We ran PBEsol + Boltzmann transport with a constant mean free path on LuNi4P2 (P42/mnm) (at the r2SCAN equilibrium geometry) (remark: the same calculation in r2SCAN missed its lab check) and found that its apparent carrier concentration from the magnitude of the mean Hall coefficient at 295 K is 2.36 ×10²² cm⁻³ and its carrier Hall mobility normalised to a mean free path of 1 nm at 295 K is 1.59 cm²/Vs.
When Nb5Pd4P4 (I4/m) (at the r2SCAN equilibrium geometry) is calculated with r2SCAN+SOC + Boltzmann transport with a constant mean free path (remark: the same calculation in r2SCAN missed its lab check), the apparent carrier concentration from the magnitude of the mean Hall coefficient at 295 K is 2.20 ×10²² cm⁻³ and the carrier Hall mobility normalised to a mean free path of 1 nm at 295 K is 1.19 cm²/Vs.
When Nb3Au2 (I4/mmm) (r2SCAN structure) is calculated with HSE06 + Boltzmann transport with a constant mean free path (remark: the same calculation in r2SCAN missed its lab check), the apparent carrier concentration from the magnitude of the mean Hall coefficient at 295 K is 5.66 ×10²² cm⁻³ and the carrier Hall mobility normalised to a mean free path of 1 nm at 295 K is 0.844 cm²/Vs.
When Ti3O (P312) (at the r2SCAN equilibrium geometry) is calculated with PBEsol + Boltzmann transport with a constant mean free path (remark: the same calculation in r2SCAN missed its lab check), the apparent carrier concentration from the magnitude of the mean Hall coefficient at 295 K is 1.60 ×10²² cm⁻³ and the carrier Hall mobility normalised to a mean free path of 1 nm at 295 K is 1.09 cm²/Vs.
When Ag3O (P-31m) (at the r2SCAN equilibrium geometry) is calculated with LAK + Boltzmann transport with a constant mean free path (remark: the same calculation in r2SCAN missed its lab check; it has a gap, or nearly one, in some functional, so may be no metal), the apparent carrier concentration from the magnitude of the mean Hall coefficient at 295 K is 0.187 ×10²² cm⁻³ and the carrier Hall mobility normalised to a mean free path of 1 nm at 295 K is 2.89 cm²/Vs.
When ScCu2Si2 (I4/mmm) (at the r2SCAN equilibrium geometry) is calculated with LAK + Boltzmann transport with a constant mean free path (remark: the same calculation in r2SCAN missed its lab check), the apparent carrier concentration from the magnitude of the mean Hall coefficient at 295 K is 3.85 ×10²² cm⁻³ and the carrier Hall mobility normalised to a mean free path of 1 nm at 295 K is 0.878 cm²/Vs.
When NiTe (R-3m) (r2SCAN structure) is calculated with PBEsol + Boltzmann transport with a constant mean free path (remark: the same calculation in r2SCAN missed its lab check; without dispersion, so weakly bound layers or chains may lie too far apart), the apparent carrier concentration from the magnitude of the mean Hall coefficient at 295 K is 3.73 ×10²² cm⁻³ and the carrier Hall mobility normalised to a mean free path of 1 nm at 295 K is 1.46 cm²/Vs.
When LaMgCu2 (P63/mmc) (at the r2SCAN equilibrium geometry) is calculated with r2SCAN+SOC + Boltzmann transport with a constant mean free path (remark: the same calculation in r2SCAN missed its lab check; so anisotropic that a polycrystal's value can lie far from the mean), the apparent carrier concentration from the magnitude of the mean Hall coefficient at 295 K is 3.78 ×10²² cm⁻³ and the carrier Hall mobility normalised to a mean free path of 1 nm at 295 K is 1.26 cm²/Vs.
When RhZn13 (C2/m) (r2SCAN-optimized geometry, lattice parameters a > b > c) is calculated with r2SCAN+SOC + Boltzmann transport with a constant mean free path (remark: the same calculation in r2SCAN missed its lab check), the apparent carrier concentration from the magnitude of the mean Hall coefficient at 295 K is 6.14 ×10²² cm⁻³ and the carrier Hall mobility normalised to a mean free path of 1 nm at 295 K is 0.651 cm²/Vs.
When Zr2Ni3Si4 (Cmce) (structure optimized with r2SCAN, axes chosen so that b > c > a) is calculated with r2SCAN+SOC + Boltzmann transport with a constant mean free path (remark: the same calculation in r2SCAN missed its lab check; so anisotropic that a polycrystal's value can lie far from the mean), the apparent carrier concentration from the magnitude of the mean Hall coefficient at 295 K is 1.96 ×10²² cm⁻³ and the carrier Hall mobility normalised to a mean free path of 1 nm at 295 K is 1.53 cm²/Vs.
When Pd5HgAs (P4/mmm) (at the r2SCAN equilibrium geometry) is calculated with LAK + Boltzmann transport with a constant mean free path (remark: the same calculation in r2SCAN missed its lab check), the apparent carrier concentration from the magnitude of the mean Hall coefficient at 295 K is 2.99 ×10²² cm⁻³ and the carrier Hall mobility normalised to a mean free path of 1 nm at 295 K is 1.50 cm²/Vs.
When BaZn2Si2 (I4/mmm) (r2SCAN structure) is calculated with PBEsol + Boltzmann transport with a constant mean free path (remark: the same calculation in r2SCAN missed its lab check), the apparent carrier concentration from the magnitude of the mean Hall coefficient at 295 K is 1.06 ×10²² cm⁻³ and the carrier Hall mobility normalised to a mean free path of 1 nm at 295 K is 2.22 cm²/Vs.
We ran PBEsol + Boltzmann transport with a constant mean free path on BaOs4Sb12 (Im-3) (r2SCAN structure) (remark: the same calculation in r2SCAN missed its lab check) and found that its apparent carrier concentration from the magnitude of the mean Hall coefficient at 295 K is 1.27 ×10²² cm⁻³ and its carrier Hall mobility normalised to a mean free path of 1 nm at 295 K is 1.49 cm²/Vs.
When CaPb (P4/mmm) (at the r2SCAN equilibrium geometry) is calculated with HSE06 + Boltzmann transport with a constant mean free path (remark: the same calculation in r2SCAN missed its lab check; the lattice has imaginary phonons at 295 K in one or more functionals; the mean Hall coefficient's sign depends on the scattering that is assumed; so anisotropic that a polycrystal's value can lie far from the mean), the apparent carrier concentration from the magnitude of the mean Hall coefficient at 295 K is 4.05 ×10²² cm⁻³ and the carrier Hall mobility normalised to a mean free path of 1 nm at 295 K is 1.07 cm²/Vs.
We ran r2SCAN + Boltzmann transport with a constant mean free path on MnP-type IrSi (Pnma) (r2SCAN structure, axes b < a < c) (remark: this method missed its lab check; the lattice has imaginary phonons at 295 K in one or more functionals; so anisotropic that a polycrystal's value can lie far from the mean) and found that its apparent carrier concentration from the magnitude of the mean Hall coefficient at 295 K is 1.13 ×10²² cm⁻³ and its carrier Hall mobility normalised to a mean free path of 1 nm at 295 K is 3.25 cm²/Vs.
When Bi7Cu4S12 (C2/m) (r2SCAN structure, axes b < c < a) is calculated with HSE06 + Boltzmann transport with a constant mean free path (remark: the same calculation in r2SCAN missed its lab check; so anisotropic that a polycrystal's value can lie far from the mean), the apparent carrier concentration from the magnitude of the mean Hall coefficient at 295 K is 0.0656 ×10²² cm⁻³ and the carrier Hall mobility normalised to a mean free path of 1 nm at 295 K is 11.3 cm²/Vs.